r²SCAN predicts that PaPt2Al (10-16) (P63/mmc) has a surface energy of 1.80 J/m². r²SCAN gives B1 TaC (100) a surface energy of 1.68 J/m². As measured, TaC (phase not stated) has a mean surface energy of 1.29 J/m² (1373 K). r²SCAN predicts that Ba2AlGe2 (130) (Ibam) has a surface energy of 0.47 J/m². r²SCAN+rVV10 gives the (010) surface of SrIn2Se4 (Fddd) a surface energy of 0.52 J/m². r²SCAN predicts that TaNb2Mo2 (151) (Cmcm) has a surface energy of 2.67 J/m². r²SCAN gives the (011) surface of HfTiIr (Imma) a surface energy of 2.52 J/m². r²SCAN+rVV10 predicts that the (02-21) surface of AuBi3 (R-3m) has a surface energy of 0.60 J/m². r²SCAN gives Ba3O2Br (100) (P21/m) a surface energy of 0.24 J/m². r²SCAN gives the (111) surface of Ag4Se5S (Pmmn) (remark: perhaps lowered by a distortion) a surface energy of 0.27 J/m². r²SCAN predicts that MgZr2Ga2 (301) (P4/mbm) has a surface energy of 1.82 J/m². r²SCAN+rVV10 gives the (10-11) surface of ZnIn2S4 (R3m) (remark: may be polar) a surface energy of 0.68 J/m². r²SCAN+U gives BeRh2O4 (011) (Pnma) (remark: may be polar) a surface energy of 1.99 J/m². r²SCAN predicts that NbFe3Ni12 (110) (Im-3m) has a surface energy of 2.58 J/m². r²SCAN gives Ce6ScO12 (0001) (R-3) a surface energy of 0.86 J/m². r²SCAN gives Ta4C3 (201) (C2/m) a surface energy of 2.40 J/m². r²SCAN gives Zr4Cu2In5 (001) (P2/m) a surface energy of 1.34 J/m². r²SCAN+rVV10 predicts that MgScAlO4 (11-20) (R3m) has a surface energy of 1.60 J/m². r²SCAN predicts that a (001)-oriented surface of wollastonite (CaSiO3) (P-1) has a surface energy of 0.78 J/m². r²SCAN predicts that Li2Pr2Cu15 (21-31) (R-3m) has a surface energy of 1.35 J/m². GGA-PBEsol predicts that SrCoGa4 (012) (Pmma) (no spin) has a surface energy of 1.05 J/m². r²SCAN gives Ba3Y2O6 (001) (I4/mmm) a surface energy of 0.67 J/m². r²SCAN predicts that Ti3Mo3B4 (102) (Amm2) has a surface energy of 3.23 J/m². r²SCAN gives the (100) surface of LaCoNiAs2 (P4/nmm) (no spin) a surface energy of 1.10 J/m². r²SCAN predicts that Cu2ZnSiTe2Se2 (100) (P1) has a surface energy of 0.40 J/m².